1. Hf2TaS4Se2 (C2/m): rVV10 volume 22.8 Å³ per atom
2. Ca3As2P (P-62m): HSE06 volume 25.6 Å³ per atom
3. Sc6SnGeS4 (No. 12): r²SCAN+D3(BJ)-ATM volume 19.2 Å³ per atom
4. LaZn3Si (No. 42): r²SCAN+SOC volume 18.7 Å³ per atom